HgCd2S2Se (space group #36); HISS; theoretical band gap 1.77 eV
double perovskite WMgCa2O6, (010) surface, 5.6 Å film; HISS+SOC; theoretical direct band gap 5.036 eV